Simulation summary

DFT-LDA run on trigonal ScGe2SbTe5 (space group P3m1) finished: mean electron mass = 0.32 electron masses
PBE+D3(BJ) run on monoclinic W4S5Te3 (space group Cm) finished: mean electron mass = 0.51 electron masses
DFT (PBE) run on SiCO4 (space group P21) finished: mean electron mass = 0.60 electron masses
DFT (PBE) run on PtSe2, sheet, +2.4% uniaxial strain in its plane, at right angles to a shortest lattice vector, other dimensions held (remark: doubtful) finished: mean electron mass = 0.30 electron masses
DFT (PBEsol) run on rhombohedral bismuth copper sulfide BiCu3S3 (space group R-3) finished: mean electron mass = 0.20 electron masses
DFT (PBEsol) run on trigonal GaAl5P3As3 (space group P3m1), -2% biaxial strain in the (0001) plane finished: mean electron mass = 0.32 electron masses
DFT (PBE) run on trigonal CaIn2Si2O8 (space group P-3c1) finished: mean electron mass = 0.46 electron masses
rSCAN run on TaVNb2O10 (space group Cm), at 2.5 GPa (remark: doubtful: the cells may differ in a second way, such as a distortion that only some of them made, so their differences needn't come from the stated change) finished: mean electron mass = 0.70 electron masses
DFT (PBEsol) run on tetragonal cesium cobalt bromide Cs3CoBr5 (space group I4/mcm) (remark: doubtful) finished: mean electron mass = 2.80 electron masses
DFT (PBEsol) run on tetragonal Pb3Ti2SiO9 (space group P4/mmm), at 2.5 GPa finished: mean electron mass = 0.61 electron masses
r2SCAN meta-GGA run on PbSc2B2S7 (space group R32) (remark: doubtful) finished: mean electron mass = 2.40 electron masses
rSCAN run on hexagonal scandium oxysulfide (Sc2O2S) (space group P63/mmc) finished: mean electron mass = 0.79 electron masses
r2SCAN+rVV10 run on Pb2ZrTiO6 (space group Pmm2), +2.4% biaxial strain in the (010) plane, other dimensions held (remark: doubtful) finished: mean electron mass = 0.55 electron masses
DFT (PBE) run on tetragonal rubidium potassium niobium oxide RbKNb2O6 (space group P4/mmm), -1.6% uniaxial strain along [001] finished: mean electron mass = 0.37 electron masses
DFT (PBEsol) run on monoclinic cadmium zinc oxide CdZn3O4 (space group Cm) (remark: doubtful: the gap is so narrow that the bands may be inverted) finished: mean electron mass = 0.07 electron masses
PBEsol+D3 run on trigonal lead cadmium iodide Pb2CdI6 (space group P3m1) finished: mean electron mass = 0.44 electron masses
DFT (PBE) run on monoclinic indium gallium aluminum phosphide In2GaAlP4 (space group Cm) finished: mean electron mass = 0.10 electron masses
DFT (PBE) run on 6H-SiC (space group P63mc), +1.5% biaxial strain in the (0001) plane finished: mean electron mass = 0.44 electron masses [lab value: unstrained SiC (6H, P63mc): electron mass 0.69 m_e]
DFT-LDA run on tetragonal indium scandium nitride In5Sc3N8 (space group P-4) finished: mean electron mass = 0.34 electron masses
r2SCAN+D3(BJ)-ATM run on Cu2S (space group P43212) finished: mean electron mass = 0.29 electron masses
r2SCAN meta-GGA run on SnSi5C6 (space group C2), at 10 GPa finished: mean electron mass = 0.29 electron masses
DFT (PBE) run on tetragonal HfSnSi2O8 (space group I-4m2) finished: mean electron mass = 0.41 electron masses
DFT-LDA run on SbSBr (space group Pnma), +1.2% biaxial strain in the (100) plane (remark: doubtful: the k-points may have missed a band edge, or a crossing of bands) finished: mean electron mass = 0.34 electron masses
r2SCAN meta-GGA run on tetragonal mercurous bromide (HgBr) (space group I4/mmm), -1.6% uniaxial strain along [100] finished: mean electron mass = 0.35 electron masses